According to HISS, a regular O atom near the interface of amorphous Al2O3 on SnO(001) (6.0 Å into the amorphous Al2O3 from interface 1, total charge +1, reaction: O-H → H on another O, sought towards the channel's middle) (remark: one path at one site in one model; not checked against measurements) has a forward barrier of 0.74 eV.
According to RPBE, silicon dangling bond with two Si neighbors and one O neighbor, near the interface between Si(001) and HfSiO4 (0.7 Å into the Si from interface 1, the upper (001) face of Si against HfSiO4, total charge 0, reaction: Si• + HF → Si-F + H) (remark: one path at one site in one model; the released atom ends up bonded, not free; not checked against measurements) has a forward barrier of 0.80 eV, a reverse barrier of 1.50 eV and a reaction energy (final less initial state) of -0.70 eV.
At the r2SCAN+rVV10 level, the oxygen vacancy near the interface between Al2O3 and As-terminated In0.5Ga0.5As(001) (2.8 Å into the amorphous Al2O3 from interface 1, the upper As-terminated (001) face of In0.5Ga0.5As against Al2O3, total charge 0, reaction: the O vacancy + H2 → 2 H on its cations) (remark: one path at one site in one model; not checked against measurements) shows a forward barrier of 0.95 eV, a reverse barrier of 1.72 eV and a reaction energy (final less initial state) of -0.76 eV.
At the HISS level, a Ge dangling bond (backed by two Ge and one O) near the interface of GeO2 on Ge(001) (0.9 Å into the Ge from interface 1, total charge 0, reaction: Ge-H + NH3 → Ge-NH2 + H2) (remark: one path at one site in one model; the bonds that change differ from those named; an end point may not be fully relaxed; may include a change elsewhere in the stack; more than one step, with one saddle converged; the path dips below its start; not checked against measurements) shows a forward barrier of 1.68 eV.
According to r2SCAN, an O vacancy near the interface of orthorhombic HfO2(100) on amorphous SiO2 (0.6 Å into the amorphous SiO2 from interface 1, total charge +1, reaction: H in the O vacancy → the vacancy + H on a nearby anion) (remark: one path at one site in one model; not checked against measurements) has a forward barrier of 2.39 eV, a reverse barrier of 0.44 eV and a reaction energy (final less initial state) of 1.95 eV.
According to HSE06, a Si dangling bond (backed by three Si, a centre of the Pb family) near the interface of SiO2 on Si0.75Ge0.25(110) strained to the silicon lattice (0.9 Å into the Si0.75Ge0.25 from interface 1, total charge 0, reaction: Si-H → bare Si + H in a nearby bond) (remark: one path at one site in one model; this method missed its lab check) has a forward barrier of 2.67 eV, a reverse barrier of 0.82 eV and a reaction energy (final less initial state) of 1.85 eV.
According to r2SCAN, a Ga DB (Sb_2O back-bonded) near Al2O3/GaSb(001) with Ga termination (0.2 Å into the GaSb from interface 1, the upper cation-terminated (001) face of GaSb against Al2O3, total charge 0, reaction: Ga• + HF → Ga-F + H) (remark: one path at one site in one model; the released atom ends up bonded, not free; an end point may not be fully relaxed; the climb out of an intermediate well exceeds this barrier; a higher saddle may be missing; more than one step, with one saddle converged; the path dips below its start; the reactants have a lower arrangement; not checked against measurements) has a forward barrier of 0.72 eV.
At the r2SCAN+rVV10 level, an oxygen vacancy near the a-Al2O3/β-Ga2O3(-201) interface (1.0 Å into the amorphous Al2O3 from interface 2, total charge 0, reaction: the O vacancy + H2 → 2 H on its cations) (remark: one path at one site in one model; not checked against measurements) shows a forward barrier of 0.91 eV, a reverse barrier of 2.76 eV and a reaction energy (final less initial state) of -1.84 eV.
At the r2SCAN+rVV10 level, a C dangling bond (backed by three C) near the interface of SiO2 on diamond(111) (0.7 Å into the diamond from interface 1, total charge 0, reaction: C• + H2 → C-H + H) (remark: one path at one site in one model; not checked against measurements) shows a forward barrier of 0.53 eV and a reaction energy (final less initial state) of 0.07 eV.
According to r2SCAN+rVV10, a silicon dangling bond with two O back-bonds and one Si back-bond near the SiO2/Si(001) interface (model no. 2) (0.9 Å into the amorphous SiO2 from interface 1, total charge 0, reaction: Si-H + H2S → Si-SH + H2) (remark: one path at one site in one model; not checked against measurements) has a forward barrier of 1.66 eV, a reverse barrier of 1.31 eV and a reaction energy (final less initial state) of 0.36 eV.
At the HISS level, a native N atom near the interface of Si4O5N2 on Si(001) (0.1 Å into the amorphous Si4O5N2 from interface 2, total charge +1, reaction: H in a bond of the channel → H on the interface's N) (remark: one path at one site in one model; the reactants have a lower arrangement; not checked against measurements) shows a forward barrier of 1.62 eV and a reaction energy (final less initial state) of -0.56 eV.
At the HSE06 level, an N dangling bond (backed by two Si) near the interface of Si3N4 on GaN(1-100) (3.1 Å into the amorphous Si3N4 from interface 1, total charge 0, reaction: N• + H2 → N-H + H) (remark: one path at one site in one model; not checked against measurements) shows a forward barrier of 0.29 eV, a reverse barrier of 0.93 eV and a reaction energy (final less initial state) of -0.63 eV.
At the RPBE level, an ordinary Si–O bond near the interface between the SiO2 film and Si0.5Ge0.5(001) strained to match Si (0.8 Å into the amorphous SiO2 from interface 1, total charge 0, reaction: among the atoms of Si-O + H2O, a step that breaks O-H and forms Si-O, Si-O and O-H) (remark: one path at one site in one model; a more direct path may be much lower; not checked against measurements) shows a forward barrier of 2.09 eV and a reverse barrier of 0.74 eV.
According to HISS, an oxygen vacancy close to the interface between SiO2 and the polar faces of 4H-SiC (model 4) (3.3 Å into the amorphous SiO2 from interface 1, the Si face, (0001), of 4H-SiC against SiO2, total charge 0, reaction: Si-Si + a free H atom → Si• + H-Si, or a bridge of H) (remark: one path at one site in one model; may include a change elsewhere in the stack; the start is hardly a minimum; not checked against measurements) has a forward barrier of 0.02 eV and a reaction energy (final less initial state) of -2.50 eV.
At the HISS level, an interface-adjacent O vacancy in the Al2O3/4H-SiC(0001) heterostructure (3.4 Å into the amorphous Al2O3 from interface 1, the Si face, (0001), of 4H-SiC against Al2O3, total charge +1, reaction: H in the O vacancy → the vacancy + H on a nearby anion) (remark: one path at one site in one model; may include a change elsewhere in the stack; more than one step, with one saddle converged; not checked against measurements) shows a forward barrier of 3.05 eV.
According to HSE06, a Ge dangling bond (back-bonds to two Ge and one Si) near the interface of SiO2 on strain-relaxed Si0.25Ge0.75(001) (0.5 Å into the Si0.25Ge0.75 from interface 2, total charge 0, reaction: Ge-H → H in one of that atom's back bonds) (remark: one path at one site in one model; this method missed its lab check) has a forward barrier of 1.45 eV.